First-principles data

## substitutional Ru on Al sites at the RhAl(110)/O-terminated α-quartz SiO2(0001) coincidence interface, one solute per 1.25 nm² of interface, lattice-matched at 10:6 surface cells with a 0° twist, mismatch strain of 0.9% and -1.1% taken up by SiO2
r2SCAN results
remark: not checked against measurements; an idealized interface, with no sites tried inside the SiO2; the partner has distorted
segregation energy at the most stable site, relative to a substitutional site in bulk RhAl (negative = favorable segregation): -0.36 eV

## Mg substituting for Al at the Σ5 (310)[001] symmetric tilt grain boundary in CsCl-type RhAl, substituting on the most compressed Al site, one solute atom per 0.84 nm²
r2SCAN results
remark: not checked against measurements
ΔE_seg from a substitutional site in bulk RhAl (negative = attractive): 0.48 eV